Computed values

Task: estimate the DFT (r2SCAN) result for Ar at an interstitial site in hexagonal Sr₂Pt₇Ga₁₂ in P-6.
Answer: lattice volume expansion due to a single argon interstitial 41.0 Å3 and change in the cell's net magnetic moment due to a single argon interstitial 0.00 μ_B

Q: What does DFT (r2SCAN) give for Ar at an interstitial site in rhombohedral Mo₃C₂ in R-3c?
A: The lattice volume expansion due to a single argon interstitial is 15.3 Å3 and the change in the cell's net magnetic moment due to a single argon interstitial is 0.00 μ_B.